{"formula": "4H-silicon carbide", "sg": "P6₃mc", "case": "magnesium at the silicon position neighboring titanium at the silicon position, Si(h) and Si(k) sites, total magnetization 3 μ_B (q = +1) and 2 μ_B (q = 0)", "xc": "HISS", "remark": "the spin is unsure; the pair isn't bound at some charges; such values missed their lab check", "FWHM at 0 K of the luminescence from electron capture by a centre of charge +1 [eV]": 0.30}
{"formula": "cubic yttrium oxide", "sg": "Ia3̄", "case": "nickel at the yttrium position, 6-fold O-coordinated Y site, mean distance 2.28 Å, total magnetic moment 1 μB for q = -2 and 0 μB for q = -3, metastable configuration for q = -2", "xc": "DD-r2SCAN", "remark": "it has rearranged away from the named sites; a lower electronic state was found; the host also self-traps holes; such values missed their lab check", "luminescence band width at 0 K for capture of a hole by the defect with charge -3 [eV]": 0.48}
{"formula": "monoclinic hafnium oxide", "sg": "P2₁/c", "case": "tin at the hafnium position neighboring tantalum at the hafnium position, μ_tot(q = +1) = 0 μB, μ_tot(q = 0) = 1 μB, q = 0 in a metastable atomic configuration", "xc": "DD-r2SCAN", "remark": "one charge is never the lowest (negative U); the host also self-traps holes; such values missed their lab check", "luminescence band width at 0 K for capture of a hole by the defect with charge 0 [eV]": 0.53}
{"formula": "beta-Si3N4", "sg": "P63/m", "case": "Ti on Si's site next to a vacancy of N, on the N site with 3 Si neighbours at a mean 1.73 Å, net spin 1 μB at charge 0 and 0 μB at charge -1", "xc": "DD-r2SCAN", "remark": "such values missed their lab check", "FWHM at 0 K of the luminescence from electron capture by a centre of charge 0 [eV]": 0.59, "luminescence band width at 0 K for capture of a hole by the defect with charge -1 [eV]": 0.56}
{"formula": "monoclinic zirconia", "case": "lead at the zirconium position, total magnetization (μB): 0 for q = 0, 1 for q = -1", "xc": "DD-r2SCAN", "remark": "one charge is never the lowest (negative U); the host also self-traps holes; such values missed their lab check", "luminescence band width at 0 K for capture of a hole by the defect with charge -1 [eV]": 0.60}
{"formula": "beta-gallium oxide", "case": "gold at the gallium position, Ga sublattice position coordinated by 6 O atoms, mean separation 2.00 Å, total spin magnetization 1 μB (charge state +1), 0 μB (charge state 0)", "xc": "DD-r2SCAN", "remark": "such values missed their lab check", "FWHM at 0 K of the luminescence from electron capture by a centre of charge +1 [eV]": 0.60}
{"formula": "wurtzite AlN", "sg": "P63mc", "case": "vanadium (V, which isn't a vacancy) on Al's site, net spin 1 μB at charge +1 and 2 μB at charge 0", "xc": "r2SCAN", "remark": "such values missed their lab check", "FWHM at 0 K of the luminescence from electron capture by a centre of charge +1 [eV]": 0.62, "luminescence band width at 0 K for capture of a hole by the defect with charge 0 [eV]": 0.60}
{"formula": "c-silicon", "case": "substitutional gold impurity neighboring interstitial lithium, total magnetization (μB): 2 for q = 0, 1 for q = -1", "xc": "DD-r2SCAN", "remark": "the spin is unsure; such values missed their lab check", "luminescence band width at 0 K for capture of a hole by the defect with charge -1 [eV]": 0.10}
{"formula": "rutile titanium dioxide", "case": "interstitial hydrogen, total magnetization (μB): 0 for q = +1, 1 for q = 0", "xc": "HSE06", "remark": "depends on the cell's size; the host also self-traps holes; such values missed their lab check", "luminescence band width at 0 K for capture of a hole by the defect with charge 0 [eV]": 0.49}
{"formula": "tetragonal hafnium silicate", "sg": "I4₁/amd", "case": "boron at the silicon position, total magnetization (μB): 1 for q = 0, 0 for q = -1", "xc": "DD-r2SCAN", "remark": "such values missed their lab check", "FWHM at 0 K of the luminescence from electron capture by a centre of charge 0 [eV]": 0.59}
{"formula": "wurtzite gallium nitride", "case": "phosphorus at the nitrogen position neighboring a gallium monovacancy, total magnetization (μB): 1 for q = -2, 0 for q = -3", "xc": "HISS", "remark": "the same atoms are lower as another defect; such values missed their lab check", "luminescence band width at 0 K for capture of a hole by the defect with charge -3 [eV]": 0.37}
{"formula": "α-Al2O3", "sg": "R-3c", "case": "C on O's site next to interstitial H, net spin 1 μB at charge +2 and 0 μB at charge +1, in a metastable form at charge +2", "xc": "HISS", "remark": "one charge is never the lowest (negative U); such values missed their lab check", "FWHM at 0 K of the luminescence from electron capture by a centre of charge +2 [eV]": 0.92}